Simulation summary

At the HSE06 level, interstitial O near the interface of amorphous HfO2 on amorphous In3GaZn2O8 (0.9 Å into the amorphous HfO2 from interface 1, bonded to 2 Hf + 1 O at charge +1, bonded to 1 Hf + 1 In + 1 Zn at charge -2) (remark: one site in one model; this method missed its lab check) shows a transition level above valence band of amorphous In3GaZn2O8 (+1/0) of 1.11 eV, a transition level below conduction band of amorphous In3GaZn2O8 (+1/0) of 1.16 eV, a transition level above valence band of amorphous HfO2 (+1/0) of 1.53 eV, a transition level below conduction band of amorphous HfO2 (+1/0) of 4.02 eV, a transition level above valence band of amorphous In3GaZn2O8 (0/-2) of 1.60 eV and a transition level below conduction band of amorphous In3GaZn2O8 (0/-2) of 0.67 eV. At the r2SCAN level, an O-vacancy defect with NH added, near the a-Al₂O₃/a-In₃GaZn₂O₈ heterointerface (depth in a-In₃GaZn₂O₈ = 0.4 Å, relative to interface 1) (remark: one site in one model; one charge is only metastable; the glass itself may hold the carrier; includes a wider rearrangement of the stack; the same calculation in HSE06 missed its lab check) shows a transition level above valence band of amorphous In3GaZn2O8 (+4/+3) of -0.31 eV.